Simulation summary

Task: estimate the r²SCAN result for Ta-for-Ti substitution at the (113) twin interface in TiSi2 with the C54 structure (on the Ti site 2.0 Å from the boundary plane, 1 solute atom per 0.72 nm², a < b < c setting) (remark: not checked against measurements).
Answer: impurity segregation energy with respect to a substitutional lattice site in bulk TiSi2 (negative if bound) 0.27 eV